According to r2SCAN meta-GGA, hexagonal TiBeSi [P63/mmc, No. 194] has a volume of 12.6 Å³ per atom.